Simulation summary

rock-salt titanium(III) nitride, shear strain of +5.4% between the [110] and [001] directions
functional: revTPSS
density of states within about 0.2 eV of the Fermi energy: 0.411 states/eV per atom
average electron speed at the Fermi level: 7.133 10⁵ m/s
E(ε) − E(0): 13.36 meV/atom
shear stress: 8.389 GPa

InAlPSb (R3m), (0001) plane strained biaxially by -1%
functional: SevenNet-l3i5 (machine-learned potential)
E(ε) − E(0): 1.748 meV/atom
average in-plane normal stress (+ tensile, − compressive): -0.989 GPa

Ge3Si3N8 (R3)
functional: DFT-LDA
Θ_D (elastic): 798.6 K

NbPBr (P-6m2), (0001) plane strained biaxially by -1.5%
functional: DFT-LDA
density of states within about 0.4 eV of the Fermi energy: 0.651 states/eV per atom

Mg2SnSiN4 (I-4), +1.5% biaxial strain in the (100) plane
functional: GGA-PBE
E(ε) − E(0): 3.508 meV/atom
average in-plane normal stress (+ tensile, − compressive): 3.026 GPa

In2GaAlN4 (P3m1), (0001) plane strained biaxially by -1.6%
functional: GGA-PBEsol
ε_⊥ (normal to the (0001) plane): 0.950 %

NbAs (niobium monoarsenide) (I4_1md), (001) plane strained biaxially by -2.4%
functional: GGA-PBE
lowest ω_opt(Γ) (< 0 if imaginary): 145.4 cm^-1

ordered W0.5Mo0.5Te2 (Cm), +1.6% strain applied along the [010] axis
functional: rev-vdW-DF2
unit-cell parameter a: 14.20 Å
cell length b: 3.598 Å
c-axis length: 6.114 Å
mass density: 8.484 g/cm^3
average distance from each atom to its closest neighbor: 2.730 Å
smallest first-neighbour distance of tungsten: 2.728 Å

dolomite-type SrB2SnO6
functional: HSE06@PBE
calculated E_g (direct): 5.857 eV

ScAs (scandium monoarsenide) (Fm-3m), in the YAs lattice
functional: r2SCAN meta-GGA
Poisson's ratio from the Hill-averaged bulk and shear moduli: 0.148
isotropic aggregate V_P: 4.731 km/s
transverse wave speed c_T in a polycrystalline solid: 3.042 km/s
Θ_D (elastic): 341.4 K

Ti2SnO (Cmmm)
functional: MACE-MPA-0 (machine-learned potential)
enthalpy of formation: -1.18 eV/atom

AuBS2 (I-42d), in the AgBS2 lattice
functional: GGA-PBE
calculated E_g (direct): 1.521 eV

V3Se4S2, sheet, on the lattice of Sn3Se4S2
functional: r2SCAN meta-GGA
largest local magnetic moment (spin contribution): 1.709 μ_B

rock-salt lithium chloride, +1.6% strain along the [001] axis, no transverse cell relaxation
functional: PET-OMat-S (machine-learned potential)
E(ε) − E(0): 0.661 meV/atom
uniaxial stress (tension positive): 0.744 GPa

ordered Hg0.25Zn0.75Te (Amm2), -2% strain applied along the [010] axis
functional: GGA-PBEsol
reciprocal of the direction-averaged inverse hole effective mass: 0.119 mₑ
E(ε) − E(0): 2.257 meV/atom
uniaxial stress (tension positive): -1.188 GPa

RhNiAl2 (P4/mmm), +1.2% strain applied along the [001] axis
functional: GGA-PBE
remark: without LO-TO splitting
highest optical phonon frequency at Γ: 376 cm^-1

AlNbO4 (aluminum orthoniobate) (Cmmm), (001) plane strained biaxially by +1%
functional: GGA-PBE
atomic volume: 10.7 Å3/atom

Pd2Ni2SiGe3 (Pm)
functional: LDA (VWN)
density of states within about 0.2 eV of the Fermi energy: 0.326 states/eV per atom

YSc2InN4 (I-4m2)
functional: optB88-vdW
atomic volume: 12.8 Å3/atom

W4C3 (R-3m)
functional: GGA-PBE
remark: doubtful: it includes the strain energy of another functional's geometry
enthalpy of formation: 0.14 eV/atom

ZnSiBi2 (P4/mmm)
functional: r2SCAN meta-GGA
calculated band gap: 0.00 eV

Pd2Si (dipalladium silicide) (P-62m), (0001) plane strained biaxially by -1%
functional: GGA-PBEsol
calculated band gap: 0.00 eV
measured: unstrained Pd2Si (P-62m): band gap 0 eV (a metal, no gap)

Pb3CdS4 (R-3m), on the lattice of Pb3CdSe4
functional: GGA-PBE
calculated E_g (direct): 0.746 eV

MnHg2S3 (I-4m2), (100) plane strained biaxially by +1.5%
functional: GGA-PBE
largest local magnetic moment (spin contribution): 4.306 μ_B